Computed values

SnCu2Li(21-30) surface [P63/mmc]
functional: DFT (PBEsol)
surface energy: 1.0 J/m2

Fe5Mn5Si6(010) surface [Amm2], slab: large
functional: r2SCAN meta-GGA
adsorption energy of O by r2SCAN: 0.80 eV